Calculated properties

Within ωB97M-V//ωB97X-D3(BJ), the gas-phase dissociative ionization e⁻ + iBu → C3H6⁺ + CH3 + 2 e⁻ (parent molecule: isobutyl radical) (remark: not checked against measurements) is found to have a reaction threshold energy from thermochemistry at 0 K of 10.36 eV. the gas-phase electron-impact dissociative ionization PHF2 + e⁻ → H⁺ + PF2 + 2e⁻ was studied in r²SCAN-D4//ωB97X-D3(BJ) (remark: not checked against measurements), where its reaction threshold energy from thermochemistry at 0 K equals 16.61 eV. Within PBE0-D3(BJ)//ωB97X-D3(BJ), the gas-phase dissociative ionization e⁻ + Mo(tBu)F5 → Mo(tBu)F4 + F⁺ + 2 e⁻ (remark: not checked against measurements) is found to have a reaction threshold energy from thermochemistry at 0 K of 20.66 eV. the gas-phase dissociative electron attachment e⁻ + Si(NMe2)3(OMe) → Si(NMe2)3 + OCH3⁻ was studied in ωB97M-V//ωB97X-D3(BJ) (remark: not checked against measurements), where its reaction threshold energy from thermochemistry at 0 K equals 3.77 eV. the gas-phase dissociative ionization e⁻ + SiCl(OMe) → SiCl + OCH3⁺ (rearranged) + 2 e⁻ was studied in B2GP-PLYP-D3(BJ)//ωB97X-D3(BJ) (remark: not checked against measurements), where its reaction threshold energy from thermochemistry at 0 K equals 11.97 eV. Within CCSD(T)//ωB97X-D3(BJ), the gas-phase dissociative ionization e⁻ + ZrF2Cl → ZrF2 + Cl⁺ + 2 e⁻ (remark: not checked against measurements; a ground state's spin is unsure) is found to have a reaction threshold energy from thermochemistry at 0 K of 18.29 eV. the gas-phase dissociative ionization e⁻ + SnMe(vinyl) → SnMe⁺ + C2H3 + 2 e⁻ was studied in B2GP-PLYP-D3(BJ)//ωB97X-D3(BJ) (remark: not checked against measurements), where its reaction threshold energy from thermochemistry at 0 K equals 9.54 eV. the gas-phase dissociative ionization e⁻ + GeCl(OEt) → GeCl⁺ + OEt + 2 e⁻ was studied in B2GP-PLYP-D3(BJ)//ωB97X-D3(BJ) (remark: not checked against measurements; a structure keeps a stray imaginary mode), where its reaction threshold energy from thermochemistry at 0 K equals 11.34 eV. Within r²SCAN-D4//ωB97X-D3(BJ), the gas-phase dissociative ionization e⁻ + AlMe2(iBu) → AlMe(iBu)⁺ + CH3 + 2 e⁻ (remark: not checked against measurements) is found to have a reaction threshold energy from thermochemistry at 0 K of 9.11 eV. the gas-phase dissociative ionization e⁻ + GeMe3(OCH2CF3) → GeMe3 + OCH2CF3⁺ (rearranged) + 2 e⁻ was studied in ωB97M-V//ωB97X-D3(BJ) (remark: not checked against measurements), where its reaction threshold energy from thermochemistry at 0 K equals 11.96 eV. Within CCSD(T)//ωB97X-D3(BJ), the gas-phase ion-pair formation e⁻ + SnCl2(OH)2 → SnCl(OH)2⁺ + Cl⁻ + e⁻ (remark: not checked against measurements) is found to have a reaction threshold energy from thermochemistry at 0 K of 8.44 eV. Within CCSD(T)//ωB97X-D3(BJ), the gas-phase ion-pair formation e⁻ + nBuNH2 → nBu⁺ (rearranged) + NH2⁻ + e⁻ (parent molecule: butylamine) (remark: not checked against measurements) is found to have a reaction threshold energy from thermochemistry at 0 K of 10.00 eV. Within PBE0-D3(BJ)//ωB97X-D3(BJ), the gas-phase dissociative electron attachment e⁻ + 1-C6H12 → CH2CHCH2CH2 + C2H5⁻ (parent molecule: 1-hexene) (remark: not checked against measurements) is found to have a reaction threshold energy from thermochemistry at 0 K of 3.97 eV. the gas-phase dissociative electron attachment e⁻ + SiH3Me → SiH2Me⁻ + H was studied in B2GP-PLYP-D3(BJ)//ωB97X-D3(BJ) (remark: not checked against measurements), where its reaction threshold energy from thermochemistry at 0 K equals 2.86 eV. the gas-phase dissociative electron attachment e⁻ + GaMe3(NHMe2) → GaMe2(NHMe2) + CH3⁻ was studied in B2GP-PLYP-D3(BJ)//ωB97X-D3(BJ) (remark: not checked against measurements), where its reaction threshold energy from thermochemistry at 0 K equals 3.37 eV. Within PBE0-D3(BJ)//ωB97X-D3(BJ), F⁻ formation from gaseous RuF5 by electron-induced ion-pair dissociation, leaving RuF4⁺ (remark: not checked against measurements; a ground state's spin is unsure) is found to have a reaction threshold energy from thermochemistry at 0 K of 10.94 eV. dissociative electron ionization of gaseous Si2H5(NiPr2) to Si2H5, rearranged NiPr2⁺ and 2e⁻ (parent molecule: (diisopropylamino)disilane) was studied in B2GP-PLYP-D3(BJ)//ωB97X-D3(BJ) (remark: not checked against measurements), where its reaction threshold energy from thermochemistry at 0 K equals 8.67 eV. the gas-phase ion-pair process e⁻ + HfCl(NH2)2 → HfCl(NH2)⁺ + NH2⁻ + e⁻ was studied in B2GP-PLYP-D3(BJ)//ωB97X-D3(BJ) (remark: not checked against measurements), where its reaction threshold energy from thermochemistry at 0 K equals 10.65 eV. the gas-phase dissociative ionization e⁻ + AlCl(NEtMe) → Al(NEtMe)⁺ + Cl + 2 e⁻ was studied in r²SCAN-D4//ωB97X-D3(BJ) (remark: not checked against measurements), where its reaction threshold energy from thermochemistry at 0 K equals 11.25 eV. Within ωB97M-V//ωB97X-D3(BJ), the gas-phase dissociative ionization e⁻ + GaMe2(PH3) → GaMe2⁺ + PH3 + 2 e⁻ (remark: not checked against measurements) is found to have a reaction threshold energy from thermochemistry at 0 K of 6.10 eV. the gas-phase electron-impact dissociative ionization BBrI2 + e⁻ → Br⁺ + BI2 + 2e⁻ was studied in CCSD(T)//ωB97X-D3(BJ) (remark: not checked against measurements), where its reaction threshold energy from thermochemistry at 0 K equals 15.76 eV. Within ωB97M-V//ωB97X-D3(BJ), the gas-phase dissociative electron attachment e⁻ + acac → CH3CCHC(O)CH3⁻ + O (parent molecule: the neutral radical of the acetylacetonato ligand) (remark: not checked against measurements) is found to have a reaction threshold energy from thermochemistry at 0 K of 4.02 eV. the gas-phase dissociative electron attachment e⁻ + Mo(iPrCp)H → MoH + iPrCp⁻ was studied in B2GP-PLYP-D3(BJ)//ωB97X-D3(BJ) (remark: not checked against measurements; a ground state's spin is unsure), where its reaction threshold energy from thermochemistry at 0 K equals 1.61 eV. the gas-phase dissociative ionization e⁻ + HiPr-fmd → CH3CHNCHNHCH(CH3)2 + CH3⁺ + 2 e⁻ (parent molecule: N,N'-diisopropylformamidine) was studied in B2GP-PLYP-D3(BJ)//ωB97X-D3(BJ) (remark: this method's mean absolute error is over its lab check's limit), where its reaction threshold energy from thermochemistry at 0 K equals 13.01 eV.